First-principles data

O_i in a supercell of m-HfO2(010) between TiN(001) electrode slabs, 2.1 Å from the electrode's outer plane at interface 1, 9.4×10¹³ per cm² / r²SCAN (remark: one site in one model; the defect moves or rebonds away from this site; includes another atom's leaving its site; includes a wider rearrangement of the stack; not checked against measurements) / E^f at E_F of the metal electrode, vs. O2 molecules: -6.12 eV